Calculations on CdZrSi2O7 in C2 (-1.5% uniaxial strain along [100]) with r2SCAN yield a conduction-band effective mass of 0.57 m_e.

Calculations on C2H5N3O3 in Cc (at 2 gigapascals) with HISS yield a conduction-band effective mass of 1.93 m_e.

With vdW-DF-cx, we obtain for KFeF6 in R-3 (remark: doubtful) a conduction-band effective mass of 5.86 m_e.

Calculations on Cs2PtTeO6 in P-3m1 with r2SCAN yield a conduction-band effective mass of 4.22 m_e.

Calculations on In2Al5P3As4 in R3m (at 3 gigapascals) with r2SCAN yield a conduction-band effective mass of 0.33 m_e.

With GLLB-SC, we obtain for B2SbAs in Cm (+3% uniaxial strain along [100], other dimensions held) a conduction-band effective mass of 0.29 m_e.

With PBEsol, we obtain for SnGa4S7 in Pc ((001) in-plane biaxial strain of +1%) a conduction-band effective mass of 0.34 m_e.

Calculations on RbZnCrF6 in P312 with PBEsol (remark: doubtful) yield a conduction-band effective mass of 8.26 m_e.

With PBEsol, we obtain for Cs2CuIrCl6 in Fm-3m (remark: doubtful: the gap is so narrow that the bands may be inverted) a conduction-band effective mass of 0.37 m_e.

With PBEsol, we obtain for AgCd2AlSe4 in I-42m a conduction-band effective mass of 0.08 m_e.

With HSE06+D3, we obtain for In2GaSe2S in P3m1 (at 1 GPa) a conduction-band effective mass of 0.15 m_e.

With r2SCAN, we obtain for Ca2CdTe3 in Immm a conduction-band effective mass of 0.73 m_e.

With LDA, we obtain for InAlCl6 in C2 a conduction-band effective mass of 0.72 m_e.

With PBEsol, we obtain for a nanosheet of Sb4S3Se3 (isotropic in-plane strain of +2%) a conduction-band effective mass of 0.14 m_e.

With HSE06, we obtain for NaFeAlH6 in P312 a conduction-band effective mass of 1.09 m_e.

Calculations on α-Zn2V2O7 in C2/c (at 1.5 GPa) with r2SCAN (remark: doubtful) yield a conduction-band effective mass of 2.41 m_e.

Calculations on CsGaTe2 in Ama2 with PBEsol yield a conduction-band effective mass of 0.66 m_e.

Calculations on C10H8Cl2CuI2N2 in P-1 (+1.5% uniaxial deformation along [100], cell otherwise fixed) with optB88-vdW (remark: doubtful) yield a conduction-band effective mass of 2.94 m_e.

Calculations on MgSn5O6 in P4mm with r²SCAN+D3(BJ) yield a conduction-band effective mass of 0.37 m_e.

With mBJ, we obtain for CsICl6 in R-3 (remark: doubtful) a conduction-band effective mass of 2.04 m_e.

Calculations on ScTlSe2O8 in P-3m1 with r2SCAN yield a conduction-band effective mass of 0.66 m_e.

Calculations on CsNaBi2Ti4O12 in Amm2 with PBEsol (remark: doubtful) yield a conduction-band effective mass of 0.54 m_e.

With r2SCAN, we obtain for BaAuSeF in P4/nmm (constrained to the BaAgSeF lattice) a conduction-band effective mass of 0.30 m_e.

With r2SCAN, we obtain for Ba2SiOSe3 in P21/m a conduction-band effective mass of 0.76 m_e.

Calculations on orthorhombic beryllium silicon nitride in Pna21 ((010) in-plane biaxial strain of -0.5%) with r2SCAN yield a conduction-band effective mass of 0.47 m_e.

With rVV10, we obtain for SnH3BCl5NSi in P21/m a conduction-band effective mass of 0.66 m_e.

Calculations on RbK4CuAs2 in R-3m with r2SCAN yield a conduction-band effective mass of 0.23 m_e.

Calculations on Cd3Zn5S4Se4 in P3m1 (at 6 gigapascals) with HSE06 yield a conduction-band effective mass of 0.18 m_e.

Calculations on Rb2SrSn2S4 in C2/m (+2% (001) biaxial strain, out-of-plane dimension fixed) with WC yield a conduction-band effective mass of 0.43 m_e.

Calculations on BaSrCa2Se8 in P422 with HSE06 (remark: doubtful: two programs disagree under PBEsol) yield a conduction-band effective mass of 0.41 m_e.

With HISS, we obtain for LiSc2BiO6 in R3 a conduction-band effective mass of 0.83 m_e.

Calculations on ZnAlSbSe in R3m with HSE06 yield a conduction-band effective mass of 0.14 m_e.